DFT results

* Cd6SO5 (space group No. 146): MACE-MPA-0 (machine-learned potential) transverse sound velocity v_t of the polycrystalline aggregate 1.701 km s⁻¹, elastic-constant Debye temperature T_D 218.1 K
* Sr3NiAl3Ge2 (space group No. 157), neutral germanium monovacancy (V_Ge), supercell size: 27 atoms, reference: pure elements: mBEEF (remark: doubtful: it includes the strain energy of another functional's geometry) formation energy 0.49 eV